Calculations on NiPdAgIn (Pmmm, No. 47) with optB88-vdW yield a volume of 16 Å³/atom.
With DFT-r2SCAN, we obtain for Mg5STe4 (Imm2, No. 44) a volume of 31 Å³/atom.